First-principles data

According to r2SCAN, an O atom (bonded to 1 In, 1 Ga and 2 Zn at 1.86 to 2.18 Å) in amorphous InGaZnO₄ (quenched sample no. 3, free of defects) (remark: such values missed their lab check; a learned potential made the glass) has a ¹⁷O NMR quadrupolar coupling parameter C_Q of -2.04 MHz and a quadrupolar asymmetry of 0.58.